TASK gives ZnSrSi [P63/mmc, no. 194] a density of states within about 0.2 eV of the Fermi energy of 0.108 states/eV per atom. r2SCAN+rVV10 predicts that GaRh5Y6(001) surface [Immm, no. 71] (7.2-Å-thick slab) has a density of states within about 0.2 eV of the Fermi energy of 0.668 states/eV per atom. HSE06 gives InAg3Ca(100) surface [I4mm, no. 107] (10.3-Å-thick slab) a density of states within about 0.2 eV of the Fermi energy of 0.427 states/eV per atom. PBEsol gives Sn2Ga3FeSc3(10-10) surface [P-62m, no. 189] (18.0-Å-thick slab) a density of states within about 0.2 eV of the Fermi energy of 0.522 states/eV per atom. SG4 gives a (100) film of ZnCu2Au (ca. 8 Å thick) a density of states within about 0.2 eV of the Fermi energy of 0.298 states/eV per atom. HSE06 predicts that IrCoLaGe2(100) surface [I-4m2, no. 119] (4.1-Å-thick slab) has a density of states within about 0.2 eV of the Fermi energy of 0.380 states/eV per atom. HSE06 gives the (10-10) surface of TiRh3 [P63/mmc] (9.4 Å film) a density of states within about 0.2 eV of the Fermi energy of 0.500 states/eV per atom. HSE06 predicts that RuCrMo2N4 [P3m1, no. 156] has a density of states within about 0.2 eV of the Fermi energy of 0.441 states/eV per atom. HSE06 predicts that Ti2Cr [I4/mmm] has a density of states within about 0.2 eV of the Fermi energy of 1.045 states/eV per atom and a mean carrier speed at the Fermi energy of 3.066 10⁵ m/s. v2-sregTM predicts that AlMnSi(001) surface [P4/nmm, no. 129] (5.7-Å-thick slab) has a density of states within about 0.2 eV of the Fermi energy of 0.476 states/eV per atom, a DOS spin polarization near E_F of 21.38 % and a maximum site-projected spin moment of 1.826 μB. SG4 gives Pt3S2Se2Te2(010) surface [Cm, no. 8] (5.8-Å-thick slab) a density of states within about 0.2 eV of the Fermi energy of 0.382 states/eV per atom. MS-PBEl predicts that V2TiC2(010) surface [Immm, no. 71] (8.0-Å-thick slab) has a density of states within about 0.2 eV of the Fermi energy of 0.537 states/eV per atom. r2SCAN gives the (110) surface of Zr6C5 [C2/m] (14.2 Å film) a density of states within about 0.2 eV of the Fermi energy of 0.378 states/eV per atom. HSE06 predicts that Pd3MnMg2(10-10) surface [P-3m1, no. 164] (3.8-Å-thick slab) (remark: not the ground state; doubtful) has a density of states within about 0.2 eV of the Fermi energy of 0.314 states/eV per atom. BEEF-vdW gives Zn2Pt3(110) surface [P4/mmm, no. 123] (7.9-Å-thick slab) a density of states within about 0.2 eV of the Fermi energy of 0.535 states/eV per atom. r2SCAN+D3(BJ)-ATM gives Sc3P2(010) surface [Pnma, no. 62] (7.5-Å-thick slab) a density of states within about 0.2 eV of the Fermi energy of 0.743 states/eV per atom. LDA predicts that Y3Ca [P63/mmc, no. 194] has a density of states within about 0.2 eV of the Fermi energy of 2.148 states/eV per atom. r2SCAN+SOC predicts that the (110) surface of ScHf4Zn5 [P4/mmm] (6.9 Å film) has a density of states within about 0.2 eV of the Fermi energy of 0.925 states/eV per atom. HSE06 gives NiHf4Ge [I422, no. 97] a density of states within about 0.2 eV of the Fermi energy of 0.817 states/eV per atom. HSE06 gives a (001) film of Ag8Zn2Ga (about 12 Å thick (on the ordered crystal's own axes), with Mg for the outermost Ag) a density of states within about 0.2 eV of the Fermi energy of 0.240 states/eV per atom. TM predicts that a (110) film of MgPtIn (about 11 Å thick, with Ga for the outermost In) has a density of states within about 0.2 eV of the Fermi energy of 0.487 states/eV per atom. HSE06 predicts that Nb4SiBi2(101) surface [I4/mcm, no. 140] (11.1-Å-thick slab) has a density of states within about 0.2 eV of the Fermi energy of 0.528 states/eV per atom. PBEsol gives IrNbTaTi [F-43m, no. 216] a density of states within about 0.2 eV of the Fermi energy of 0.740 states/eV per atom, a mean carrier speed at the Fermi energy of 4.006 10⁵ m/s, a G_H of 95.72 GPa, a Young's modulus E in the Hill approximation of 251.9 GPa, a C11 of 375.5 GPa and a C12 of 153.9 GPa. SG4 predicts that Ca2C2At(010) surface [C2/c, no. 15] (8.5-Å-thick slab) has a density of states within about 0.2 eV of the Fermi energy of 0.299 states/eV per atom.